Computed values

RPBE run on Al diffusion within the Σ5 symmetric tilt grain boundary with (210) boundary plane and [001] tilt axis in fcc Ir (remark: the same calculation in r2SCAN missed its lab check) finished: segregation energy from its most stable site in bulk Ir (negative if bound) = -0.39 eV